{"formula": "β-phase Si3N4 (0001) surface with areal densities of 6.0 NH2/nm² and 6.0 NH/nm²", "case": "band of the rock of CH3 bonded to N (mixed with the antisymmetric N-C stretch of CH3 bonded to N; the 2nd highest in wavenumber of 3 such; 10 modes per cell) at the reacting site after the step N-H* + Hf(NMe2)4 → N-Hf(NMe2)3* + HNMe2, simulation cell of 1.5 nm²", "xc": "PBEsol", "remark": "not checked against measurements; the product may have lower forms", "IR intensity per cell from the dynamic dipole normal to the surface [km/mol]": 6.5}
{"formula": "H-terminated Si(100)-(2×1) (one H per dimer atom)", "case": "band of the symmetric Mo-Cl stretch of Cl bonded to Mo (mixed with the motion of the slab's own bonds; one mode per cell) at the reacting site after the step Si-H* + MoCl5 → Si-MoCl4* + HCl, simulation cell of 1.2 nm²", "xc": "r2SCAN+rVV10", "remark": "not checked against measurements; this method's intensities are noisy on Si and Ge, and weak ones by twofold or more; the product may have lower forms; less sure, as it couples to atoms that were held", "IR intensity per cell from the dynamic dipole normal to the surface [km/mol]": 16}
{"formula": "OH-terminated α-cristobalite SiO2(101) with 4.9 single Si-OH groups per nm²", "case": "band of the antisymmetric deformation of CH3 bonded to C (mixed with the scissor of CH2 bonded to C and N; antisymmetric deformation of CH3 bonded to N; 8 modes per cell) at the reacting site after the step O-H* + Hf(NEtMe)4 → O-Hf(NEtMe)3* + HNEtMe, simulation cell of 1.6 nm²", "xc": "r2SCAN+rVV10", "remark": "not checked against measurements; the product may have lower forms", "IR intensity per cell from the dynamic dipole normal to the surface [km/mol]": 5.5}
{"formula": "fully passivated Ge(100)-2×1 with one OH on each dimer atom along one side of the row and one H on each along the other", "case": "band of the torsion of OH bonded to Ge (the lower in wavenumber of 2 such; one mode per cell) at the reacting site after the step O-H* + Hf(NEtMe)4 → O-Hf(NEtMe)3* + HNEtMe, simulation cell of 1.3 nm²", "xc": "PBEsol", "remark": "not checked against measurements; the product may have lower forms", "IR intensity per cell from the dynamic dipole normal to the surface [km/mol]": 2.3}
{"formula": "ZnO(0001) (wurtzite, hydroxylated, bridging OH 5.6/nm²)", "case": "band of the bend of OH bonded to three Zn (the higher in wavenumber of 2 such; 9 modes per cell), simulation cell of 1.1 nm²", "xc": "r2SCAN+rVV10", "remark": "not checked against measurements; the slab has an unscreened polarization field", "IR intensity per cell from the dynamic dipole normal to the surface [km/mol]": 6.5}
{"formula": "AlN(10-10) passivated with one NH2 group on every outermost Al and one H atom on every outermost N", "case": "band of the Al-N stretch of NH bonded to Al and Hf (mixed with the motion of the slab's own bonds; one mode per cell) at the reacting site after the step N-H* + Hf(NEtMe)4 → N-Hf(NEtMe)3* + HNEtMe, simulation cell of 0.9 nm²", "xc": "r2SCAN+rVV10", "remark": "not checked against measurements; noisy force constants; the product may have lower forms", "IR intensity per cell from the dynamic dipole normal to the surface [km/mol]": 53}
{"formula": "hydroxylated m-HfO2(001) with 7.6 bridging OH/nm²", "case": "band of the O-H stretch of OH bonded to two Hf (one mode per cell) at the reacting site before the step O-H* + SiMe3(NMe2) → O-SiMe3* + HNMe2, simulation cell of 1.1 nm²", "xc": "PBEsol", "remark": "not checked against measurements; rough, from few k-points", "in-plane IR intensity per cell (x + y) [km/mol]": 67}
{"formula": "W(110), with half a layer of O in threefold hollows (2×1)", "case": "band of the antisymmetric W-O stretch of O bonded to three W (the higher in wavenumber of 2 such; 8 modes per cell), simulation cell of 1.1 nm²", "xc": "PBEsol", "remark": "not checked against measurements", "IR intensity per cell from the dynamic dipole normal to the surface [km/mol]": 0.9}
{"formula": "bare α-Al2O3(0001)", "case": "band of the antisymmetric C-H stretch of CH3 bonded to Si (the lower in wavenumber of 2 such; 2 modes per cell) at the reacting site after the step SiMe3(NMe2) → SiMe3* + NMe2*, 1.4 nm² cell", "xc": "rev-vdW-DF2", "remark": "not checked against measurements; the product may have lower forms", "IR intensity per cell from the dynamic dipole normal to the surface [km/mol]": 8.0}
{"formula": "clean GaN(0001)-2×2 with Ga adatoms", "case": "band of the bend of GaH bonded to three N (mixed with the wag of H bonded to two Ga; 2 modes per cell) at the reacting site after the step H2(g) → H* + H* (at an adatom and the nearest rest atom (bare Ga and bare Ga)), 1.0 nm² cell", "xc": "PBEsol", "remark": "not checked against measurements; the product may have lower forms; less sure, as it couples to atoms that were held; rough, from few k-points", "in-plane IR intensity per cell (x + y) [km/mol]": 840}
{"formula": "H-terminated 4H-SiC(0001) (one H per surface Si atom)", "case": "band of the Si-H stretch of SiH bonded to three C (5 modes per cell) at the reacting site before the step Si-H* + MoO2Cl2 → Si-MoO2Cl* + HCl, simulation cell of 1.0 nm²", "xc": "r2SCAN+rVV10", "remark": "not checked against measurements", "IR intensity per cell from the dynamic dipole normal to the surface [km/mol]": 82}